DFT results

As measured, LiInS2 (Pna21) has a density of 3.54 g/cm³ (orthorhombic). According to r2SCAN meta-GGA, LiInS2 (Pna21) has a ρ of 3.37 g/cm³, a formation energy with respect to competing phases of -63 meV atom⁻¹ and a crystal binding energy relative to isolated atoms of 3.61 eV per atom.